Calculated properties

[r2SCAN+U] AlVSbO6 (P42nm): Al c-axis RMS displacement at 298 K = 0.053 Å, root-mean-square displacement of aluminum perpendicular to the c axis at 298 K = 0.059 Å, V c-axis RMS displacement at 298 K = 0.049 Å, root-mean-square displacement of vanadium perpendicular to the c axis at 298 K = 0.056 Å, Sb c-axis RMS displacement at 298 K = 0.045 Å, root-mean-square displacement of antimony perpendicular to the c axis at 298 K = 0.049 Å
[DFT (r2SCAN)] Ba3B6O11(OH)2 (Pc): Ba a-axis RMS displacement at 298 K = 0.094 Å, root-mean-square displacement of barium atoms along b at 298 K = 0.093 Å, Ba c-axis RMS displacement at 298 K = 0.093 Å, H a-axis RMS displacement at 298 K = 0.159 Å, root-mean-square displacement of hydrogen atoms along b at 298 K = 0.142 Å, H c-axis RMS displacement at 298 K = 0.144 Å
[DFT (r2SCAN)] orthorhombic YZr2F11 (Ibam): Y a-axis RMS displacement at 298 K = 0.069 Å, root-mean-square displacement of yttrium atoms along b at 298 K = 0.066 Å, Y c-axis RMS displacement at 298 K = 0.066 Å, Zr a-axis RMS displacement at 298 K = 0.054 Å, root-mean-square displacement of zirconium atoms along b at 298 K = 0.058 Å, Zr c-axis RMS displacement at 298 K = 0.079 Å
[r2SCAN+rVV10] orthorhombic Ba3Se2S (Immm): Ba a-axis RMS displacement at 298 K = 0.100 Å, root-mean-square displacement of barium atoms along b at 298 K = 0.103 Å, Ba c-axis RMS displacement at 298 K = 0.101 Å, Se a-axis RMS displacement at 298 K = 0.104 Å, root-mean-square displacement of selenium atoms along b at 298 K = 0.104 Å, Se c-axis RMS displacement at 298 K = 0.105 Å
[DFT (r2SCAN)] Ca2LuNbO6 (P21/c): Nb a-axis RMS displacement at 298 K = 0.058 Å, root-mean-square displacement of niobium atoms along b at 298 K = 0.057 Å, Nb c-axis RMS displacement at 298 K = 0.057 Å, O a-axis RMS displacement at 298 K = 0.084 Å, root-mean-square displacement of oxygen atoms along b at 298 K = 0.084 Å, O c-axis RMS displacement at 298 K = 0.087 Å
[DFT (r2SCAN)] monoclinic Sr2SnO(PO4)2 (C2/c): P a-axis RMS displacement at 298 K = 0.070 Å, root-mean-square displacement of phosphorus atoms along b at 298 K = 0.066 Å, P c-axis RMS displacement at 298 K = 0.072 Å, O a-axis RMS displacement at 298 K = 0.098 Å, root-mean-square displacement of oxygen atoms along b at 298 K = 0.090 Å, O c-axis RMS displacement at 298 K = 0.098 Å
[r2SCAN+U] triclinic Fe14O15 (P-1): Fe a-axis RMS displacement at 298 K = 0.074 Å, root-mean-square displacement of iron atoms along b at 298 K = 0.073 Å, Fe c-axis RMS displacement at 298 K = 0.074 Å, O a-axis RMS displacement at 298 K = 0.077 Å, root-mean-square displacement of oxygen atoms along b at 298 K = 0.076 Å, O c-axis RMS displacement at 298 K = 0.077 Å
[r2SCAN+U] orthorhombic NiMoO4 (nickel molybdate) (Cmcm): Ni a-axis RMS displacement at 298 K = 0.074 Å, root-mean-square displacement of nickel atoms along b at 298 K = 0.077 Å, Ni c-axis RMS displacement at 298 K = 0.074 Å, Mo a-axis RMS displacement at 298 K = 0.064 Å, root-mean-square displacement of molybdenum atoms along b at 298 K = 0.068 Å, Mo c-axis RMS displacement at 298 K = 0.077 Å
[DFT (r2SCAN)] orthorhombic PbLa3VO8 (Cmcm): V a-axis RMS displacement at 298 K = 0.078 Å, root-mean-square displacement of vanadium atoms along b at 298 K = 0.079 Å, V c-axis RMS displacement at 298 K = 0.075 Å, O a-axis RMS displacement at 298 K = 0.104 Å, root-mean-square displacement of oxygen atoms along b at 298 K = 0.104 Å, O c-axis RMS displacement at 298 K = 0.099 Å
[DFT (r2SCAN)] rhombohedral Ba7Al(BO3)6 (R-3): O c-axis RMS displacement at 298 K = 0.104 Å, root-mean-square displacement of oxygen perpendicular to the c axis at 298 K = 0.110 Å
[DFT (r2SCAN)] Cu2S (P43212): Cu c-axis RMS displacement at 298 K = 0.122 Å, root-mean-square displacement of copper perpendicular to the c axis at 298 K = 0.117 Å, S c-axis RMS displacement at 298 K = 0.103 Å, root-mean-square displacement of sulfur perpendicular to the c axis at 298 K = 0.096 Å
[DFT (r2SCAN)] LiSr2ReN4 (P21/m): Re a-axis RMS displacement at 298 K = 0.061 Å, root-mean-square displacement of rhenium atoms along b at 298 K = 0.063 Å, Re c-axis RMS displacement at 298 K = 0.067 Å, N a-axis RMS displacement at 298 K = 0.088 Å, root-mean-square displacement of nitrogen atoms along b at 298 K = 0.100 Å, N c-axis RMS displacement at 298 K = 0.090 Å
[DFT (r2SCAN)] orthorhombic SrGa4O7 (Pmn2_1): O a-axis RMS displacement at 298 K = 0.098 Å, root-mean-square displacement of oxygen atoms along b at 298 K = 0.121 Å, O c-axis RMS displacement at 298 K = 0.114 Å
[r2SCAN+rVV10] orthorhombic BaY2Te4 (Cmcm): Ba a-axis RMS displacement at 298 K = 0.098 Å, root-mean-square displacement of barium atoms along b at 298 K = 0.134 Å, Ba c-axis RMS displacement at 298 K = 0.147 Å, Y a-axis RMS displacement at 298 K = 0.100 Å, root-mean-square displacement of yttrium atoms along b at 298 K = 0.108 Å, Y c-axis RMS displacement at 298 K = 0.109 Å
[DFT (r2SCAN)] NiSiTe (Pca21): Te a-axis RMS displacement at 298 K = 0.068 Å, root-mean-square displacement of tellurium atoms along b at 298 K = 0.074 Å, Te c-axis RMS displacement at 298 K = 0.067 Å
[DFT (r2SCAN)] orthorhombic La2TiO5 (Pnma): La a-axis RMS displacement at 298 K = 0.073 Å, root-mean-square displacement of lanthanum atoms along b at 298 K = 0.065 Å, La c-axis RMS displacement at 298 K = 0.078 Å, Ti a-axis RMS displacement at 298 K = 0.064 Å, root-mean-square displacement of titanium atoms along b at 298 K = 0.095 Å, Ti c-axis RMS displacement at 298 K = 0.069 Å
[DFT (r2SCAN)] orthorhombic YCoAl2 (Cmcm): Al a-axis RMS displacement at 298 K = 0.077 Å, root-mean-square displacement of aluminum atoms along b at 298 K = 0.093 Å, Al c-axis RMS displacement at 298 K = 0.074 Å
[DFT (r2SCAN)] ZrTaC2 (R-3m): Zr c-axis RMS displacement at 298 K = 0.053 Å, root-mean-square displacement of zirconium perpendicular to the c axis at 298 K = 0.050 Å, Ta c-axis RMS displacement at 298 K = 0.050 Å, root-mean-square displacement of tantalum perpendicular to the c axis at 298 K = 0.055 Å, C c-axis RMS displacement at 298 K = 0.059 Å, root-mean-square displacement of carbon perpendicular to the c axis at 298 K = 0.059 Å
[r2SCAN+rVV10] monoclinic VO(AsO4) (vanadyl arsenate) (P2_1/c): V a-axis RMS displacement at 298 K = 0.072 Å, root-mean-square displacement of vanadium atoms along b at 298 K = 0.089 Å, V c-axis RMS displacement at 298 K = 0.071 Å, As a-axis RMS displacement at 298 K = 0.063 Å, root-mean-square displacement of arsenic atoms along b at 298 K = 0.091 Å, As c-axis RMS displacement at 298 K = 0.063 Å
[r2SCAN+rVV10] hexagonal Ba2Zn2Sb2O (P6_3/mmc): O c-axis RMS displacement at 298 K = 0.089 Å, root-mean-square displacement of oxygen perpendicular to the c axis at 298 K = 0.103 Å
[DFT (r2SCAN)] orthorhombic MgCr2V2S8 (Imm2): V a-axis RMS displacement at 298 K = 0.090 Å, root-mean-square displacement of vanadium atoms along b at 298 K = 0.105 Å, V c-axis RMS displacement at 298 K = 0.121 Å, S a-axis RMS displacement at 298 K = 0.097 Å, root-mean-square displacement of sulfur atoms along b at 298 K = 0.091 Å, S c-axis RMS displacement at 298 K = 0.097 Å
[DFT (r2SCAN)] trigonal CaCO3 (calcium carbonate) (P321): Ca c-axis RMS displacement at 298 K = 0.100 Å, root-mean-square displacement of calcium perpendicular to the c axis at 298 K = 0.103 Å, C c-axis RMS displacement at 298 K = 0.111 Å, root-mean-square displacement of carbon perpendicular to the c axis at 298 K = 0.096 Å, O c-axis RMS displacement at 298 K = 0.153 Å, root-mean-square displacement of oxygen perpendicular to the c axis at 298 K = 0.129 Å
[DFT (r2SCAN)] YC2 (C2/m): Y a-axis RMS displacement at 298 K = 0.066 Å, root-mean-square displacement of yttrium atoms along b at 298 K = 0.074 Å, Y c-axis RMS displacement at 298 K = 0.069 Å, C a-axis RMS displacement at 298 K = 0.078 Å, root-mean-square displacement of carbon atoms along b at 298 K = 0.090 Å, C c-axis RMS displacement at 298 K = 0.073 Å
[r2SCAN+rVV10] LaAgTe2 (P21/c): Ag a-axis RMS displacement at 298 K = 0.135 Å, root-mean-square displacement of silver atoms along b at 298 K = 0.140 Å, Ag c-axis RMS displacement at 298 K = 0.139 Å, La a-axis RMS displacement at 298 K = 0.114 Å, root-mean-square displacement of lanthanum atoms along b at 298 K = 0.098 Å, La c-axis RMS displacement at 298 K = 0.104 Å